## amorphous In-Ga-Zn-O (In:Ga:Zn = 2:1:2), O atom (neighbours Ga at 1.82 Å (which has 4 O), Zn at 2.01 Å (4 O), In at 2.28 Å (5 O), In at 2.46 Å (6 O); 3.28 Å from the defect) at an O vacancy (charge +2; the missing O was bonded to 3 In; nearest metals In at 2.3 Å, In at 2.4 Å, In at 2.5 Å, Zn at 3.2 Å and In at 3.4 Å)
r2SCAN with a full core hole results
remark: such values missed their lab check; a learned potential made the glass; includes a lasting rearrangement of the glass
change in oxygen K-edge X-ray absorption onset energy from that of the same atom without the defect: -0.03 eV
shift in the center of gravity of the O K-edge absorption relative to the same atom without the defect: -0.32 eV

## single Co adatom on Ga-substituted Ru(0001) (Ga in 1/4 of the top layer)
GGA-PBEsol results
remark: the added element's arrangement is assumed
distance to the closest Ru atom at the energetically most favorable site: 2.32 Å
h_ad at the global-minimum site (zero at the clean surface's outermost atom): 1.41 Å
Bader charge at the most stable site: 0.10 e
adatom local spin magnetic moment, magnitude, by Hirshfeld analysis at the energetically most favorable site: 1.65 μ_B

## a single Pd adatom at a close-packed step of Pd(100)
GGA-PBEsol results
E_step − E_terrace (adatom at the lower step edge): -0.347 eV

## amorphous In-Ga-O with In:Ga = 2:1, O atom (bonded to 3 In and 1 Ga; to 2 In and 1 Ga without the defect; 2.97 Å from the defect) at interstitial H (charge -1; as H on metal; nearest metals In at 1.9 Å, In at 1.9 Å, Ga at 2.6 Å, In at 3.2 Å and Ga at 3.3 Å)
r²SCAN results
remark: such values missed their lab check; a learned potential made the glass; usually not the lowest form at this charge; includes a lasting rearrangement of the glass
NQCC C_Q for ¹⁷O: -2.15 MHz
electric field gradient asymmetry parameter: 0.52

## amorphous In-Ga-Zn oxide (In:Ga:Zn = 3:1:2), O atom (bonded to 2 In, 1 Ga and 1 Zn; 3.68 Å from the defect) at interstitial H (charge +1; as a hydroxyl; nearest metals Zn at 2.3 Å, Zn at 2.5 Å, Zn at 2.8 Å, Ga at 3.1 Å and Zn at 3.1 Å)
r²SCAN results
remark: not checked against measurements; a learned potential made the glass; without the cell's charged background, about 0.2 eV higher per unit of positive charge; with the core hole its sign may differ
initial-state ΔBE(O 1s) vs. the O mean in the defect-free film: 0.14 eV
initial-state contribution to the O 1s binding energy shift, referenced to the same atom with no defect present: 0.04 eV

## w-AlN, C-Li pair (CN–LiAl), charge 0, spin 1/2, about Cs symmetry, nucleus: Al with 3 N at 1.84 to 2.01 Å, 1 C at 1.90 Å and 2 Al at 2.53 Å, 1.9 Å from the atom with the most spin
PBEsol on HSE06 geometries results
remark: this charge is never the stable one; the isotropic part lacks core polarization
a_iso(²⁷Al): -27.6 MHz
²⁷Al dipolar hyperfine coupling b (A_∥ = a_iso + 2b): -0.56 MHz

## hexagonal La2O3 (space group P-3m1), Al-Sr pair (AlLa–SrLa), charge 0, spin 1/2, about C1 symmetry, nucleus: O with 1 Al at 1.79 Å and 3 La at 2.49 to 3.24 Å, 2.74 Å from the atom with the most spin
DD-PBE0 on HSE06 geometries results
remark: a lower, rearranged state exists
isotropic ¹⁷O hyperfine constant A_iso: -17.4 MHz
anisotropic part b of the ¹⁷O hyperfine interaction (A∥ = a_iso + 2b): -19.8 MHz
¹⁷O quadrupole coupling constant: 2.15 MHz
atomic spin population (Voronoi partitioning): 0.118 electrons

## interstitial F in amorphous In-Ga-Zn oxide (In:Ga:Zn = 3:2:1), at a site where it rests at charge -1 as a fluoride ion, with F bonded to Zn at 2.06 Å, Zn at 2.16 Å, In at 2.58 Å, Fermi level at the conduction band minimum, against ½F2
HSE06 results
remark: a learned potential made the glass; not checked against measurements; one site in one model; includes a lasting rearrangement of the glass
charged-state formation energy (q = -1): -3.34 eV

## LiF(100), reaction Li(PEt3)* + F* → Li vacancy + LiF(PEt3)(g) at a top Li atom (originally bonded to 5 F), 1.18 nm² surface cell
HSE06-D3(BJ)//r2SCAN+rVV10 results
remark: not checked against measurements
energy cost of releasing the etch product from the surface into the gas phase: 4.26 eV

## α-cristobalite SiO2(101) with 4.9 single Si-OH groups per nm², reaction O-GaMe2* + O3 → O-GaMe(OOOMe)* (oxidant's insertion; following O-H* + GaMe3 → O-GaMe2* + CH4; the grafted Ga is bonded to one O and one OH of the surface), 1.63 nm² surface cell
r2SCAN+rVV10 results
remark: the saddle covers only a later part of the step; the saddle may be that of another motion
ZPVE correction to the barrier height, referenced to the path's starting point: -0.01 eV
difference in zero-point energy between the transition state and the separated reactants: -0.06 eV

## amorphous Ga-Zn-O with Ga:Zn = 2:1, O atom (bonded to 2 Ga and 1 Zn; 2.56 Å from the defect) at interstitial H (charge +1; as a hydroxyl; nearest metals Ga at 2.5 Å, Ga at 2.6 Å, Ga at 2.7 Å, Zn at 2.9 Å and Ga at 2.9 Å)
LAK on r2SCAN geometries results
remark: such values missed their lab check; a learned potential made the glass; includes a lasting rearrangement of the glass
NQCC C_Q for ¹⁷O: 4.71 MHz

## hydroxyl-covered α-Al2O3(1-102) with terminal OH at 4.1/nm² and bridge-bonded OH at 4.1/nm², band of the Al-O stretch of OH bonded to Al (5 modes per cell), cell area 1.2 nm²
rev-vdW-DF2 results
remark: not checked against measurements
out-of-plane IR intensity per cell: 160 km/mol

## β-Si3N4(0001) with 6.0 NH2/nm² and 6.0 NH/nm², band of the Si-N stretch of NH2 bonded to Si (mixed with the motion of the slab's own bonds; one mode per cell) at the reacting site before the step N-H* + SiHCl3 → N-SiHCl2* + HCl, cell area 1.5 nm²
GGA-PBEsol results
remark: such values missed their lab check in r2SCAN+rVV10
harmonic frequency: 821 1/cm

## amorphous In-Ga-O with In:Ga = 1:5, Ga atom (bonded to 4 O; to 5 O without the defect; 2.49 Å from the defect) at an O vacancy (charge +2; the missing O was bonded to 3 Ga; nearest metals Ga at 2.1 Å, Ga at 2.5 Å, Ga at 2.8 Å, Ga at 3.1 Å and Ga at 3.2 Å)
HSE06 on r2SCAN geometries results
remark: such values missed their lab check; a learned potential made the glass
⁷¹Ga quadrupolar coupling constant C_Q: 17.5 MHz

## dissociation of adsorbed HI into adsorbed H and I on Mo(110) with 6.2 preadsorbed Br atoms per nm², surface cell area 1.12 nm²
rev-vdW-DF2 results
remark: the saddle is mainly another motion than the bond's breaking
I-H bond length in the transition state (breaking bond): 1.67 Å
ν‡ (magnitude of the imaginary frequency, fixed slab): 122 1/cm
net Bader charge of the adsorbate at the transition state: 0.04 e
ΔE_ZPE‡ for the forward reaction: -0.02 eV

## surface reaction SiH3Cl* → SiH2Cl* + H* on silicon-terminated TaSi2(10-12) precovered with 3.9 N(CH3)2/nm², surface cell area 1.53 nm²
harmonic transition-state theory on RPBE//rev-vdW-DF2 results
remark: the surface itself rearranges; the layer rearranges into a higher form than its reference, and a lower one may exist; the saddle has no imaginary mode on a rigid slab
log10 of the reverse rate constant in s⁻¹ at 300 °C, per site at unit coverages: 8.8

## reaction Sc(N(CH3)2)* → Sc(CH3NCH2)* + H* on Sc/Si-terminated ScSi(010) (axes c < a < b)
harmonic transition-state theory on RPBE//rev-vdW-DF2 results
remark: the barrier may be too low, as DFT didn't follow the whole path
log10(k_1/s⁻¹), forward step, T = 200 °C: 6.7
log10(k_1/s⁻¹), forward step, T = 300 °C: 7.7
log10(k_1/s⁻¹), forward step, T = 400 °C: 8.5
log10 of the reverse rate constant in s⁻¹ at 300 °C, per site at unit coverages: 4.2

## Ga1 In1 O4 Zn1 (space group R3m), F in an interstitial position (F_i), modeled as ordered, charge state q = -1
r2SCAN + T-matrix results
remark: not checked against measurements; the defect's scattering is probably a little low; a charged defect's resonance can depend on the cell's size; the real, disordered material conducts heat much less well
lowest frequency of resonant phonon scattering, identified from phase shifts, sharp or broad: 4.1 THz

## hydrogen-covered (111) surface of silicon, reaction GeH3SiH3(g) + H* → GeH3* + SiH4(g) (exchange with a surface group; the molecule's Ge atom gives one of its own H atoms to the leaving group, and takes the surface's) at a surface Si atom, 1.15 nm² supercell
r2SCAN+rVV10 results
Ge–Si interatomic distance for the new bond in the product structure: 2.38 Å
Ge–H interatomic distance for the new bond in the product structure: 1.53 Å

## gas-phase dissociation Mg(NH2)(NHtBu) → Mg(NH2) + NHtBu
CCSD(T)//ωB97X-D3(BJ) results
remark: not checked against measurements
energy required to break the bond at T = 0 K: 3.42 eV

## Si–Br bond cleavage by F⁻ in Si(SiH3)3–Br (a cluster model of halogen-etched silicon) in aqueous solution, microsolvated with 1 extra H2O, 1 mol·L⁻¹ etchant, associative (via adduct)
r2SCAN-D4/SMD//B3LYP-D4 results
remark: this method missed its lab check; no saddle was found, so a constrained structure stands in for it; with so few waters the separated reactants lie too high, so the etchant seems too reactive
ΔG‡(TS2) with respect to the separated reactants for Si–Br bond scission at 25 °C: -71.2 kJ mol⁻¹

## dissociation of adsorbed cyclo[CCH(O)CH2CH2CCHCH2CH2] into cyclo[CCH(O)CH2CH2CCHCHCH2]* and H* on Rh(100)
r2SCAN+rVV10//rev-vdW-DF2 results
remark: the same calculation in rev-vdW-DF2 missed its lab check; the path may rise further; only an estimate, as no saddle converged
activation energy from the adsorbed reactant: 0.26 eV

## short-circuited RuAl(110)/wurtzite ZnO(0001)/RuAl(110) capacitor, 8-cation-plane slab, RuAl in the CsCl structure epitaxially strained to the slab, atomically abrupt contacts, no domain walls
PBEsol on r2SCAN+rVV10 geometries results
remark: the same calculation in r2SCAN+rVV10 missed its lab check; the electrode is strained by up to 6.2%; an electrode reconstructed; carriers spilled into the film in r2SCAN+rVV10, so barriers and fields reflect a pinned band edge, not the interface; includes any change in the interface's bonding
Φ_n(P away from electrode) − Φ_n(P toward electrode): -1.01 eV

## bare Si0.5Ge0.5(100), with buckled dimers (p(2×2)), surface Ge atom (bonded to 3 Si, and to Al of the adsorbate; 0.4 Å below the adsorbate-free surface's top heavy atom) beside intact adsorbed AlCl3, coverage 0.82 per nm²
r2SCAN+rVV10 results
remark: one random arrangement of the alloy
minimum Ge–Si bond length: 2.41 Å
longest Ge–Si bond: 2.43 Å
Ge–Al(ads) bond length: 2.47 Å

## sublimation In2(C12H26N2O2)2(Me)2(s) → In2(C12H26N2O2)2(Me)2(g) (C12H26N2O2 has SMILES CN(C)CCN(CC(C)(C)[O-])CC(C)(C)[O-]), molecular solid, P21/c, 2 f.u. per primitive cell, assumed isostructural with the aluminum analogue
r2SCAN-D4//rev-vdW-DF2 results
remark: the same calculation in rev-vdW-DF2 missed its lab check on differences between like compounds
ΔE_sub (static, no vibrations): 159.3 kJ mol⁻¹
approximate solid-to-gas enthalpy change at 298 K (static energy change − 2RT): 154.3 kJ mol⁻¹
D4 vdW part of the vibrationless sublimation energy: 109.9 kJ mol⁻¹

## MgZnO2 (Pmc21) with W on 3.12% of the Mg sites (6.6×10²⁰ cm⁻³), ordered alloy, periodic array of neutral dopants, at the undoped r2SCAN lattice, site symmetry m, no spin-orbit coupling
LAK on r2SCAN geometries results
remark: not checked against measurements; another form is close in energy, and other methods may prefer it
E_F relative to the CB edge (undoped host, rigid bands, equal number of added electrons): 0.740 eV
DOS(E_F) of the pristine host under equivalent rigid-band electron doping: 1.6e+21 per eV per cm³

## gas-phase dissociative ionization e⁻ + Co(allyl)(CO)2 → Co(allyl)(CO) + CO⁺ + 2 e⁻
CCSD(T)//ωB97X-D3(BJ) results
remark: not checked against measurements; some of this molecule's thresholds have a large triples correction
0 K thermochemical limit for the reaction: 16.17 eV

## amorphous In-Zn-O with In:Zn = 1:3, Zn atom (bonded to 4 O; 2.76 Å from the defect) at an O vacancy holding one H (charge -1; as H on metal; the missing O was bonded to 1 In and 3 Zn; nearest metals Zn at 1.9 Å, Zn at 2.0 Å, Zn at 2.1 Å, In at 2.2 Å and Zn at 3.1 Å)
HSE06 on r2SCAN geometries results
remark: such values missed their lab check; a learned potential made the glass; it may ionize in a larger cell; metals trap two of the electrons, and in HSE06 such forms are almost never as stable as charge +1
zinc-67 quadrupolar coupling C_Q: -23.9 MHz

## the first intermediate in the aqueous cleavage of the Ge-O bond of Ge(OH)F2-OSiH3 (a cluster model of SiGe's oxide) by H2O2 (keeping its O-O bond), 3 further explicit waters, etchant at 1 mol/L, associative path; at this point: adduct
B3LYP-D4/C-PCM results
d(Ge–O) for the bond to the leaving group: 1.781 Å

## alpha-quartz GeO2 (space group P3_121), As_i migration, path: the lowest for long-range travel, charge -1
GGA-PBEsol results
remark: not checked against measurements
E_mig: 1.46 eV

## pristine (111) facet of Pt, ordered monolayer of the carboxylic acid C7H5F9O2 (R-COOH → RCOO* + ½ H2, R = 1H,1H,2H,2H-perfluorohexyl)
rev-vdW-DF2 results
remark: not checked against measurements; a small difference, which magnifies errors
grafting energy per additional molecule between grafting densities of 2.50 and 3.00 nm⁻² (negative = favourable): -0.6 eV
grafting energy per additional molecule between grafting densities of 3.00 and 3.75 nm⁻² (negative = favourable): -0.4 eV

## aminated m-HfO2(001) (3.8 μ-NH2 nm⁻², 3.8 μ-OH nm⁻²), O atom (bonded to 2 H, and to Hf of the surface; donating an H bond to O) of intact adsorbed H2O, adsorbate coverage of 0.95 per nm²
PBEsol ΔSCF on r2SCAN+rVV10 geometries results
remark: its lab check passed, but had no case like this; the surface is metastable, as it has a lower form; at best metastable, as a reacted form is lower
O 1s binding energy (referenced to the vacuum level of the adsorbate-free surface, calibrated to one measured line): 538.51 eV
O 1s core-level shift with respect to the substrate line: 3.69 eV